DFT results

compound  space group  system  functional  remark  transverse orbital magnetoresistance Δρ/ρ (averaged over three axes, with field times mean free path at 100 T nm) [%]  transverse orbital magnetoresistance Δρ/ρ (averaged over three axes, with field times mean free path at 1000 T nm) [%]  longitudinal orbital magnetoresistance Δρ/ρ (averaged over three axes, with field times mean free path at 100 T nm) [%]  longitudinal orbital magnetoresistance Δρ/ρ (averaged over three axes, with field times mean free path at 1000 T nm) [%]
monoclinic O$_{6}$Re$_{2}$Sb  C2/c  r²SCAN geometry, b < c < a setting  PBEsol + Boltzmann transport with a constant mean free path  not checked against measurements  1.5  44  0.65  13
orthorhombic NiSnY  Pnma  structure optimized with r2SCAN, axes chosen so that c > a > b  PBEsol + Boltzmann transport with a constant mean free path  not checked against measurements  2.4  49  1.4  25
hexagonal CaSnZn  P6$_{3}$mc  after r2SCAN structural relaxation  HSE06 + Boltzmann transport with a constant mean free path  not checked against measurements  2.2  130  0.30  6.6
tetragonal As$_{2}$Cu$_{2}$Sr  I4/mmm  after r2SCAN structural relaxation  r²SCAN + Boltzmann transport with a constant mean free path  not checked against measurements  1.0  30  0.30  7.8
rhombohedral AgGeLi$_{2}$  R$\bar{3}$m  after r2SCAN structural relaxation  r²SCAN with spin–orbit coupling + Boltzmann transport with a constant mean free path  not checked against measurements  1.6  56  1.2  20
orthorhombic OsTaTe$_{4}$  Pmn2$_{1}$  r2SCAN-relaxed structure, a < b < c  r²SCAN + Boltzmann transport with a constant mean free path  not checked against measurements; without dispersion, so weakly bound layers or chains may lie too far apart  2.3  97  0.65  13
hexagonal Cs$_{7}$O  P$\bar{6}$m2  after r2SCAN structural relaxation  HSE06 + Boltzmann transport with a constant mean free path  not checked against measurements  14  210  7.1  59
hexagonal AlCuY  P$\bar{6}$2m  after r2SCAN structural relaxation  r²SCAN with spin–orbit coupling + Boltzmann transport with a constant mean free path  not checked against measurements  2.6  51  1.1  20
hexagonal Pb$_{3}$SiZr$_{5}$  P6$_{3}$/mcm  after r2SCAN structural relaxation  LAK + Boltzmann transport with a constant mean free path  not checked against measurements  4.1  79  2.0  25
hexagonal BaPt$_{5}$  P6/mmm  after r2SCAN structural relaxation  HSE06 + Boltzmann transport with a constant mean free path  not checked against measurements  3.1  56  1.3  14
1H-AlCaSi  -  after r2SCAN structural relaxation  LAK + Boltzmann transport with a constant mean free path  not checked against measurements  0.38  17  0.22  12
cubic AsNiSe  P2$_{1}$3  after r2SCAN structural relaxation  r²SCAN with spin–orbit coupling + Boltzmann transport with a constant mean free path  not checked against measurements  1.8  47  0.60  18
trigonal F$_{6}$Hg$_{3}$Nb  P$\bar{3}$1m  after r2SCAN structural relaxation  r²SCAN with spin–orbit coupling + Boltzmann transport with a constant mean free path  not checked against measurements; without dispersion, so weakly bound layers or chains may lie too far apart  0.79  25  0.11  3.6
hexagonal BaSn$_{5}$  P6/mmm  after r2SCAN structural relaxation  r²SCAN with spin–orbit coupling + Boltzmann transport with a constant mean free path  not checked against measurements  3.7  82  1.7  21
hexagonal Bi$_{5}$La$_{3}$Ti  P6$_{3}$/mcm  after r2SCAN structural relaxation  r²SCAN with spin–orbit coupling + Boltzmann transport with a constant mean free path  not checked against measurements; without dispersion, so weakly bound layers or chains may lie too far apart  1.9  42  1.2  19
Ni4B3  C2/c  r2SCAN structure, axes b < a < c  HSE06 + Boltzmann transport with a constant mean free path  not checked against measurements  2.0  48  1.2  24
body-centered cubic Sr  -  after r2SCAN structural relaxation  HSE06 + Boltzmann transport with a constant mean free path  not checked against measurements  4.0  96  3.7  87
tetragonal AuBi$_{2}$La  P4/nmm  after r2SCAN structural relaxation  LAK + Boltzmann transport with a constant mean free path  not checked against measurements; without dispersion, so weakly bound layers or chains may lie too far apart  3.3  87  1.6  24
NbOsTe4  Pmn21  r2SCAN structure, axes a < b < c  LAK + Boltzmann transport with a constant mean free path  not checked against measurements; without dispersion, so weakly bound layers or chains may lie too far apart  2.5  90  0.57  10
L21 CuRh$_{2}$Sn  -  after r2SCAN structural relaxation  HSE06 + Boltzmann transport with a constant mean free path  not checked against measurements  0.35  16  0.080  1.8
ZrP  Fm-3m  r2SCAN structure  r²SCAN with spin–orbit coupling + Boltzmann transport with a constant mean free path  not checked against measurements  0.34  12  0.13  2.8
hexagonal STi  P$\bar{6}$m2  after r2SCAN structural relaxation  HSE06 + Boltzmann transport with a constant mean free path  not checked against measurements  0.95  75  0.024  0.71
hexagonal GaMgY  P$\bar{6}$2m  after r2SCAN structural relaxation  HSE06 + Boltzmann transport with a constant mean free path  not checked against measurements  2.1  110  0.63  13
hexagonal RuSiZr  P$\bar{6}$2m  after r2SCAN structural relaxation  r²SCAN with spin–orbit coupling + Boltzmann transport with a constant mean free path  not checked against measurements  1.7  56  0.60  13
Mn5Si3-type Si$_{3}$Y$_{5}$  -  after r2SCAN structural relaxation  r²SCAN + Boltzmann transport with a constant mean free path  not checked against measurements  2.0  36  0.73  10
hexagonal AuInY  P$\bar{6}$2m  after r2SCAN structural relaxation  PBEsol + Boltzmann transport with a constant mean free path  not checked against measurements  1.1  35  0.50  12
tetragonal Ge$_{2}$MgY$_{2}$  P4/mbm  after r2SCAN structural relaxation  HSE06 + Boltzmann transport with a constant mean free path  not checked against measurements  2.3  64  1.0  18
Cs2AgAuCl6  Fm-3m  r2SCAN structure  PBEsol + Boltzmann transport with a constant mean free path  not checked against measurements; without dispersion, so weakly bound layers or chains may lie too far apart  2.3  45  0.48  7.2
cubic CdLi$_{2}$Pb  F$\bar{4}$3m  after r2SCAN structural relaxation  HSE06 + Boltzmann transport with a constant mean free path  not checked against measurements; the lattice has imaginary phonons at 295 K in one or more functionals  4.2  160  3.6  73
hexagonal Ni$_{2}$SbTe$_{2}$  P6$_{3}$/mmc  after r2SCAN structural relaxation  PBEsol + Boltzmann transport with a constant mean free path  not checked against measurements; without dispersion, so weakly bound layers or chains may lie too far apart  1.5  46  0.43  6.1
orthorhombic GeMgNi  Pnma  structure optimized with r2SCAN, axes chosen so that c > a > b  r²SCAN with spin–orbit coupling + Boltzmann transport with a constant mean free path  not checked against measurements  2.8  58  0.94  16
hexagonal B$_{3}$Os$_{2}$  P6$_{3}$/mmc  after r2SCAN structural relaxation  PBEsol + Boltzmann transport with a constant mean free path  not checked against measurements  0.72  23  0.27  4.6